Na2MnNpSe4 [P2/m]
functional: r²SCAN
mean Bader basin volume (Na): 9.6 Å³
mean Bader basin volume (Mn): 13.2 Å³
mean Bader basin volume (Np): 20.1 Å³
mean Bader basin volume (Se): 35.7 Å³

hexagonal ZnMnRbH<sub>6</sub> [P-6m2, #187]
functional: HSE06
calculated least direct gap: 2.12 eV

orthorhombic Fe<sub>2</sub>MgO<sub>5</sub> [Cmcm, #63]
functional: r²SCAN+U
elastic constant (C44): 78.2 GPa
elastic constant (C55): 74.7 GPa
elastic constant (C66): 42.2 GPa

tetragonal BiY<sub>8</sub>Sb<sub>5</sub> [I-4, #82]
functional: r²SCAN+rVV10
resistivity times mean free path along worst axis: 58.0 ×10⁻¹⁶ Ω m²
spin polarisation of current: 35 %